First-principles data

| Formula | System | Theory | Remark | Result |
|---|---|---|---|---|
| In-Ga-Zn oxide (amorphous, 1:1:4 metal atomic ratio) | O atom (bonded to 2 In and 2 Zn; 3.51 Å from the defect) at an O vacancy (charge +2; the missing O was bonded to 2 In, 1 Ga and 1 Zn; nearest metals In at 1.9 Å, Zn at 2.0 Å, Ga at 2.4 Å, In at 2.6 Å and Zn at 3.2 Å) | HSE06 on r2SCAN geometries | such values missed their lab check; a learned potential made the glass | ¹⁷O quadrupole coupling C_Q (eQV_zz/h) 2.98 MHz |
| In-Ga-Zn oxide (amorphous, 4:2:3 metal atomic ratio) | O atom (bonded to 2 In and 1 Ga; 3.27 Å from the defect) at interstitial H (charge -1; as H on metal; nearest metals Ga at 1.6 Å, Zn at 2.0 Å, In at 2.7 Å, Zn at 3.0 Å and Zn at 3.3 Å) | LAK on r2SCAN geometries | such values missed their lab check; a learned potential made the glass; usually not the lowest form at this charge | ¹⁷O quadrupole coupling C_Q (eQV_zz/h) 4.96 MHz |
| amorphous InGaZnO4 | O atom (bonded to 2 Ga and 1 Zn; 2.80 Å from the defect) at an O vacancy holding one H (charge -1; as H on metal; the missing O was bonded to 1 Ga and 2 Zn; nearest metals Ga at 1.8 Å, Zn at 2.1 Å, In at 2.5 Å, Zn at 3.0 Å and Zn at 3.4 Å) | DFT-r2SCAN | such values missed their lab check; a learned potential made the glass; metals trap two of the electrons, and in HSE06 such forms are almost never as stable as charge +1; includes a lasting rearrangement of the glass; the sign means little, as η is near 1 | ¹⁷O quadrupole coupling C_Q (eQV_zz/h) 3.51 MHz; EFG asymmetry parameter η 0.92 |
| In-Ga-Zn oxide (amorphous, 5:1:6 metal atomic ratio) | O atom (bonded to 4 Zn; 2.62 Å from the defect) at an O vacancy (charge 0; the missing O was bonded to 1 In, 1 Ga and 2 Zn; nearest metals Ga at 1.7 Å, In at 1.8 Å, Zn at 1.9 Å, Zn at 2.8 Å and Zn at 2.9 Å) | LAK on r2SCAN geometries | such values missed their lab check; a learned potential made the glass | ¹⁷O quadrupole coupling C_Q (eQV_zz/h) -2.18 MHz |
| amorphous oxide of In and Ga in the atomic ratio 1:1 | O atom (bonded to 2 In and 1 Ga; 2.89 Å from the defect) at an O vacancy holding one H (charge +1; as H on metal; the missing O was bonded to 3 In; nearest metals In at 2.0 Å, In at 2.2 Å, In at 2.5 Å, Ga at 3.4 Å and In at 3.4 Å) | DFT-r2SCAN | such values missed their lab check; a learned potential made the glass | ¹⁷O quadrupole coupling C_Q (eQV_zz/h) 4.47 MHz; EFG asymmetry parameter η 0.59 |
| amorphous oxide of In and Ga in the atomic ratio 2:1 | O atom (bonded to 3 In and 1 Ga; 3.94 Å from the defect) at an O vacancy holding one H (charge -1; as H on metal; the missing O was bonded to 2 In and 1 Ga; nearest metals In at 1.4 Å, In at 1.9 Å, Ga at 2.2 Å, In at 3.4 Å and In at 3.4 Å) | HSE06 on r2SCAN geometries | such values missed their lab check; a learned potential made the glass; metals trap two of the electrons, and in HSE06 such forms are almost never as stable as charge +1 | ¹⁷O quadrupole coupling C_Q (eQV_zz/h) -2.06 MHz |
| amorphous In-Ga oxide (In:Ga = 3:1) | O atom (bonded to 2 In and 1 Ga; 3.19 Å from the defect) (the higher in coupling of 2 such) at an O vacancy (charge 0; the missing O was bonded to 3 In and 1 Ga; nearest metals In at 1.9 Å, In at 2.2 Å, In at 2.5 Å, Ga at 3.1 Å and Ga at 3.5 Å) | HSE06 on r2SCAN geometries | such values missed their lab check; a learned potential made the glass; it may ionize in a larger cell; includes a lasting rearrangement of the glass | ¹⁷O quadrupole coupling C_Q (eQV_zz/h) 5.27 MHz |
| In-Ga-Zn oxide (amorphous, 3:1:2 metal atomic ratio) | O atom (bonded to 3 In and 1 Zn at 1.89 to 2.49 Å), defect-free, melt-quenched sample 3 | DFT-r2SCAN | such values missed their lab check; a learned potential made the glass; the sign means little, as η is near 1 | ¹⁷O quadrupole coupling C_Q (eQV_zz/h) -1.52 MHz; EFG asymmetry parameter η 0.92 |
| In-Ga-Zn oxide (amorphous, 4:1:1 metal atomic ratio) | O atom (bonded to 3 In and 1 Zn at 2.14 to 2.19 Å) (the higher in coupling of 2 such), defect-free, melt-quenched sample 2 | LAK on r2SCAN geometries | such values missed their lab check; a learned potential made the glass | ¹⁷O quadrupole coupling C_Q (eQV_zz/h) 3.18 MHz |
| In-Ga-Zn oxide (amorphous, 2:2:1 metal atomic ratio) | O atom (bonded to 1 In and 2 Ga; 3.73 Å from the defect) at interstitial H (charge -1; as a hydroxyl; nearest metals Zn at 2.4 Å, Ga at 2.5 Å, In at 2.5 Å, In at 3.0 Å and Ga at 3.2 Å) | LAK on r2SCAN geometries | such values missed their lab check; a learned potential made the glass; it may ionize in a larger cell; metals trap two of the electrons, and in HSE06 such forms are almost never as stable as charge +1; the sign means little, as η is near 1 | ¹⁷O quadrupole coupling C_Q (eQV_zz/h) -3.83 MHz |
| In-Ga-Zn oxide (amorphous, 10:1:1 metal atomic ratio) | O atom (bonded to 3 In and 1 Ga; to 2 In and 1 Ga without the defect; 2.49 Å from the defect) at interstitial H (charge -1; as H on metal; nearest metals Zn at 1.8 Å, In at 2.0 Å, In at 2.1 Å, Zn at 3.2 Å and In at 3.3 Å) | LAK on r2SCAN geometries | such values missed their lab check; a learned potential made the glass; usually not the lowest form at this charge | ¹⁷O quadrupole coupling C_Q (eQV_zz/h) 2.02 MHz |
| amorphous Ga2O3 | O atom (bonded to 3 Ga; 3.12 Å from the defect) at an O vacancy holding one H (charge -1; as H on metal; the missing O was bonded to 3 Ga; nearest metals Ga at 1.3 Å, Ga at 1.6 Å, Ga at 2.6 Å, Ga at 3.5 Å and Ga at 3.5 Å) | HSE06 on r2SCAN geometries | such values missed their lab check; a learned potential made the glass; metals trap two of the electrons, and in HSE06 such forms are almost never as stable as charge +1 | ¹⁷O quadrupole coupling C_Q (eQV_zz/h) 4.75 MHz |
| amorphous In-Ga-Zn oxide (In:Ga:Zn = 1:3:6) | O atom (of a hydroxyl; neighbours Ga at 1.99 Å (which has 4 O), Zn at 2.03 Å (4 O), Zn at 2.15 Å (4 O); H at 0.969 Å; 0.97 Å from the defect) at interstitial H (charge +1; as a hydroxyl; nearest metals Ga at 2.4 Å, Zn at 2.4 Å, Zn at 2.6 Å, Ga at 3.2 Å and Zn at 3.4 Å) | DFT-r2SCAN | such values missed their lab check; a learned potential made the glass | ¹⁷O quadrupole coupling C_Q (eQV_zz/h) -6.30 MHz; EFG asymmetry parameter η 0.37 |
| amorphous oxide of Ga and Zn in the atomic ratio 2:1 | O atom (bonded to 3 Ga; 2.93 Å from the defect) at an O vacancy (charge 0; the missing O was bonded to 2 Ga and 2 Zn; nearest metals Ga at 1.4 Å, Ga at 1.6 Å, Zn at 2.1 Å, Zn at 2.6 Å and Ga at 3.4 Å) | LAK on r2SCAN geometries | such values missed their lab check; a learned potential made the glass | ¹⁷O quadrupole coupling C_Q (eQV_zz/h) 5.35 MHz |
| amorphous oxide of In and Zn in the atomic ratio 1:2 | O atom (bonded to 1 In and 3 Zn; 3.73 Å from the defect) at interstitial H (charge -1; as H on metal; nearest metals Zn at 1.5 Å, In at 2.2 Å, Zn at 2.5 Å, In at 2.6 Å and Zn at 2.8 Å) | LAK on r2SCAN geometries | such values missed their lab check; a learned potential made the glass; usually not the lowest form at this charge; includes a lasting rearrangement of the glass | ¹⁷O quadrupole coupling C_Q (eQV_zz/h) -2.08 MHz |
| amorphous oxide of Ga and Zn in the atomic ratio 1:2 | O atom (bonded to 1 Ga and 2 Zn; 3.44 Å from the defect) at an O vacancy holding one H (charge -1; as H on metal; the missing O was bonded to 4 Zn; nearest metals Zn at 1.6 Å, Zn at 1.8 Å, Zn at 1.9 Å, Zn at 2.1 Å and Zn at 2.9 Å) | DFT-r2SCAN | such values missed their lab check; a learned potential made the glass; it may ionize in a larger cell; metals trap two of the electrons, and in HSE06 such forms are almost never as stable as charge +1 | ¹⁷O quadrupole coupling C_Q (eQV_zz/h) 3.91 MHz; EFG asymmetry parameter η 0.85 |